DFT results

BaN3Cl in P21/m, C substituting for N (3-fold site), 1 in 18 | DD-PBE0 (remark: doubtful) | theoretical widest gap near the Fermi level: 3.496 eV
MgLaCu2 intermetallic, thin film exposing the (10-10) face, ≈8 Å thick, Cu → Au substitution at the outermost Cu sites | HSE03 | theoretical band gap: 0.00 eV
Ni3SnSe4 (nickel tin selenide) in Amm2, orthorhombic | r2SCAN | lattice constant a: 3.839 Å | lattice constant b: 7.951 Å | lattice constant c: 10.94 Å | density: 6.071 g/cm³ | mean distance to the nearest neighbour: 2.357 Å | mean distance from Sn to its 4 nearest neighbours: 2.613 Å
BaPtAl2 in Cmcm, neutral Al-on-Pt antisite, 32-atom cell, from the pure elements | PBEsol | defect formation energy: 2.27 eV